First-principles data

crystal & space group & case & method & work function [eV] \\
\hline
Ni5Ta11O32 & Cmmm & (001) surface & r2SCAN meta-GGA & 4.0 \\
Ti$_2$GaAl & #123 & (101) slab & r2SCAN meta-GGA & 4.0 \\
Ti$_3$VO$_6$ & #148 & (10$\bar{1}$7) slab & r2SCAN meta-GGA & 3.3 \\
V$_8$GaC$_4$ & #12 & (20$\bar{3}$) slab & r2SCAN+rVV10 & 4.2 \\